DFT results

With hybrid DFT (HSE06), we obtain for Gd$_{3}$MoO$_{7}$ (space group #19) a magnitude of the largest Gd magnetic moment within atomic spheres of 6.87 μB and a magnitude of the largest Mo magnetic moment within atomic spheres of 0.47 μB.